{"compound": "Li3Sc2AlAs3I3", "space_group": "P31m", "system": "(10-10) surface, 6.0 Å film", "method": "PBE", "surface energy per unit area [J m-2]": 0.47}
{"compound": "NaCl-type ThN", "system": "(0 0 1)-oriented surface, 10.2 Å film", "method": "PBEsol", "surface energy per unit area [J m-2]": 1.34}
{"compound": "ordered Sc₀.₈Al₀.₂N", "space_group": "I4/mmm, #139", "system": "(1 1 0)-oriented surface, 4.4 Å film", "method": "PBEsol", "surface energy per unit area [J m-2]": 1.26}
{"compound": "Cd₂PI", "space_group": "P3m1, #156", "system": "(11-20)-oriented surface, 10.9 Å film", "method": "PBEsol+D3", "remark": "doubtful: it includes the strain energy of another functional's geometry", "surface energy per unit area [J m-2]": 0.39}
{"compound": "alpha-NiS", "space_group": "P63/mmc", "system": "(10-10) surface, 9.0 Å film", "method": "PBE", "surface energy per unit area [J m-2]": 0.44}
{"compound": "ZrWTe₈", "space_group": "P422, #89", "system": "(1 0 0)-oriented surface, 13.2 Å film", "method": "PET-OMat-S (machine-learned potential)", "surface energy per unit area [J m-2]": 0.06}
{"compound": "VMoN₂", "space_group": "P-3m1, #164", "system": "(10-10)-oriented surface, 4.8 Å film", "method": "PBEsol", "surface energy per unit area [J m-2]": 2.32}
{"compound": "MgHf₂O₅", "space_group": "Cmcm, #63", "system": "(0 0 1)-oriented surface, 10.5 Å film", "method": "SevenNet-0 (machine-learned potential)", "surface energy per unit area [J m-2]": 1.54}